Calculated properties

[RPBE//rev-vdW-DF2] elementary step CH3OH* → CH2OH* + H* on C6H6-covered Mo(321) with 1.2 preadsorbed C6H6 per nm², 1.67 nm² cell (remark: the clean surface's cell may differ in width): ETS(covered) − ETS(clean), both relative to the gas phase = 0.08 eV
[r2SCAN+rVV10//rev-vdW-DF2] reaction Ir(C2H4)2(acac)* → Ir(CH3C(O)CC(CH3)O)(C2H4)2* + H* on Ir(111) precovered with 15.5 Zn per nm², 1.61 nm² cell, acac: acetylacetonate (remark: the same calculation in rev-vdW-DF2 missed its lab check on clean surfaces' barriers; the barrier may be far too high, as the path may not begin at the reactant's lowest pose; it binds differently on the clean surface): ETS(covered) − ETS(clean), both relative to the gas phase = 2.65 eV
[optB88-vdW//rev-vdW-DF2] CH3CH2I* → C2H5* + I* on Ru(0001) with 1.9 chd per nm², 1.59 nm² cell, chd: 1,3-cyclohexadiene (remark: the same calculation in rev-vdW-DF2 missed its lab check on clean surfaces' barriers; the clean surface's cell may differ in width; further bonds break past the saddle): ETS(covered) − ETS(clean), both relative to the gas phase = 0.11 eV
[RPBE//rev-vdW-DF2] the reaction CH3CH2I* → CH3CHI* + H* on Rh(111) precovered with 5.0 I per nm², 1.01 nm² cell (remark: the clean surface's value is doubtful): ETS(covered) − ETS(clean), both relative to the gas phase = 1.73 eV